With RPBE, we obtain for grain-boundary diffusion of F in the bcc W Σ13 (431)[-111] symmetric tilt boundary (remark: the same calculation in r2SCAN missed its lab check) a segregation energy referenced to the solute's lowest-energy site in bulk W (negative values favor segregation) of -2.62 eV.